clean (110)-oriented In0.5Ga0.5As surface, surface Ga atom (bonded to 3 As, and to Cl of the adsorbate; 0.4 Å below the adsorbate-free surface's top heavy atom) beside reacted SiCl4 (split into Cl3Si (on As) and Cl (on Ga)), coverage 0.69 per nm² | r2SCAN on r2SCAN+rVV10 geometries (remark: the alloy is an ordered stand-in; other products may be lower) | ground-state Bader charge of Ga 0.94 e | net Bader charge of the core-ionized gallium atom, core-hole charge included 0.92 e
zirconium silicate (I41/amd), substitutional Y on the Zr site, charge 0, spin 1/2, about C1 symmetry, nucleus: O with 1 Si at 1.66 Å and 2 Zr at 2.13 to 2.83 Å, with the most spin | PBEsol on HSE06 geometries (remark: the defect's images may have set the spin's place) | isotropic ¹⁷O hyperfine constant A_iso -28.4 MHz | ¹⁷O dipolar hyperfine coupling T (A∥ = a_iso + 2T) -61.0 MHz | ¹⁷O quadrupole coupling constant -5.69 MHz | site spin magnetisation (Voronoi-cell integration) 0.391 electrons